Calculated properties

Calculations on GaAlCO (P3m1, trigonal) (under an applied pressure of 5 GPa) with MS2 (remark: doubtful: the average over energy may be far from the value at the Fermi level itself, and can even change the other way) yield a near-Fermi-level density of states (DOS, window half-width ≈ 0.2 eV) of 0.096 states/eV per atom.

With PBE, we obtain for BaPtGe (P$\bar{6}$m2, hexagonal) a near-Fermi-level density of states (DOS, window half-width ≈ 0.2 eV) of 0.884 states/eV per atom.

Calculations on Heusler CrFe$_2$Si with SevenNet-0 (machine-learned potential) yield a formation energy from the elements of -0.38 eV atom⁻¹.

Calculations on ordered Cd$_{0.75}$Hg$_{0.25}$Te$_{0.5}$Se$_{0.5}$ (Pm, monoclinic) with PBEsol yield a formation energy from the elements of -0.37 eV atom⁻¹.